{"compound": "K2HgCl4", "space_group": "Pbam", "method": "r²SCAN+rVV10", "shear elastic modulus [GPa]": 10, "elastic modulus (E) [GPa]": 26}
{"compound": "Lu4B6O15", "space_group": "R3", "method": "DFT-r2SCAN", "ε_inf": 2.66, "min. optical phonon freq. (Γ point) [cm-1]": 58, "maximum zone-center phonon frequency with LO-TO splitting [cm-1]": 1415}
{"compound": "NaSrI2Br", "space_group": "Pnma", "system": "(010) surface", "method": "DFT-r2SCAN", "surface energy per unit area [J m⁻²]": 0.2}
{"compound": "Bi2SiTeO8", "space_group": "P-1", "method": "DFT-HSE06", "calculated Eg [eV]": 4.1}